{"formula": "S7Sc5(31-1)", "sg": "No. 12", "xc": "r2SCAN", "r2SCAN-calculated energy of nondissociative adsorption of NH3 [eV]": -1.17}